formula	space group	method	calculated smallest direct gap [eV]
orthorhombic CuAl₂SbO₆	Pna2₁	r²SCAN+rVV10	0.76